DFT results

Within r²SCAN with HSE06 band edges, RhTe2 on 6H-SiC(0001) (remark: this method failed its lab check) is found to have a Schottky barrier height for electrons of 1.10 eV and a Schottky barrier height for holes of 1.81 eV.

the MoP/β-Ga₂O₃(010) contact was studied in r²SCAN with HSE06 band edges (remark: this method failed its lab check), where its Schottky barrier height for electrons equals 0.07 eV and its Schottky barrier height for holes equals 4.12 eV.

Pm-3m TaIr3(100) on P4/nmm TmOI(001) was studied in r²SCAN+rVV10 with HSE06 band edges (remark: this method failed a lab check: a barrier's change between two metals on one substrate; 4f levels left out), where its Schottky barrier height for electrons equals 1.34 eV and its Schottky barrier height for holes equals 2.68 eV.

Within r²SCAN with HSE06 band edges, the NbCrN/InP(110) contact (remark: this method failed its lab check) is found to have a Schottky barrier height for electrons of 0.44 eV and a Schottky barrier height for holes of 0.90 eV.

the ScCo/AlGaAs₂(110) contact was studied in r²SCAN with HSE06 band edges (remark: this method failed its lab check), where its Schottky barrier height for electrons equals 0.66 eV and its Schottky barrier height for holes equals 1.07 eV.

the PdH/Si(100) contact was studied in r²SCAN with HSE06 band edges (remark: this method failed its lab check), where its Schottky barrier height for electrons equals 0.64 eV and its Schottky barrier height for holes equals 0.48 eV.

Within r²SCAN with HSE06 band edges, Zr2Ni on SiGe(001) (remark: this method failed its lab check) is found to have a Schottky barrier height for electrons of 0.46 eV and a Schottky barrier height for holes of 0.57 eV.

Within r²SCAN with HSE06 band edges, Zr2Si on Si(111), with segregated B (remark: this method failed its lab check) is found to have a Schottky barrier height for electrons of 0.39 eV and a Schottky barrier height for holes of 0.73 eV.